First-principles data

## trigonal RbKGeF₆ (No. 149)
HSE06 results
average volume per atom: 20 Å3/atom